ωB97M-V//ωB97X-D3(BJ) run on gaseous YH(NMe2)2, name: bis(dimethylamido)hydridoyttrium finished: contribution of yttrium 5s atomic orbitals to the molecular orbital holding the excess electron in the relaxed anion = 36 %, contribution of yttrium 4d atomic orbitals to the molecular orbital holding the excess electron in the relaxed anion = 22 %, excess-electron orbital weight outside the occupied free-atom shells (relaxed anion) = 35 %, excess-electron orbital RMS radius (optimised anion) = 2.7 Å
ωB97M-V//ωB97X-D3(BJ) run on gaseous YCl2(NHtBu), name: (tert-butylamido)dichloroyttrium finished: contribution of yttrium 5s atomic orbitals to the molecular orbital holding the excess electron in the relaxed anion = 45 %, contribution of yttrium 4d atomic orbitals to the molecular orbital holding the excess electron in the relaxed anion = 28 %, excess-electron orbital weight outside the occupied free-atom shells (relaxed anion) = 22 %, excess-electron orbital RMS radius (optimised anion) = 2.3 Å